First-principles data

rev-vdW-DF2 gives Ge$_7$Si$_3$C$_4$ (R3m) a formation energy of 0.54 eV/atom.